[DFT (LDA)] tetragonal ordered InP0.25Sb0.75 [I-42m, tetragonal] (remark: doubtful: it includes the strain energy of another functional's geometry): formation energy = -0.10 eV per atom
[MACE-MPA-0 (machine-learned potential)] Co6Ge5Al [Cmmm] (remark: without LO-TO splitting): highest zone-center phonon = 303 cm⁻¹